Rb5Sb2P2 (C2/m) by r2SCAN => volume 38.3 Å³ per atom
cubic germanium telluride (Fm-3m) by r2SCAN => electronic permittivity by r2SCAN 88.01 [measured: GeTe (R3m): electronic permittivity = 36 (295 K)]